Computed values

| crystal | case | functional | upward displacement of the NH2 after 6.61 fs [Å] | upward displacement of the NH2 after 14.99 fs [Å] | upward displacement of the NH2 after 26.63 fs [Å] | upward displacement of the NH2 after 44.63 fs [Å] | upward displacement of the NH2 after 67.13 fs [Å] | upward displacement of the NH2 after 95.63 fs [Å] |
|---|---|---|---|---|---|---|---|---|
| β-Si3N4(0001) with NH2 and NH coverages of 6.0 and 6.0 nm⁻² | recoil ejection of NH2 from the surface, single trajectory, recoil energy 5.573 eV, whole NH2 group kicked along the outward surface normal, 1 N–Si bond to the surface, group's N atom 0.86 Å below the topmost atom, 1.50 nm² cell, 0 K | r²SCAN molecular dynamics | 0.51 | 1.03 | 1.53 | 2.03 | 2.52 | 3.02 |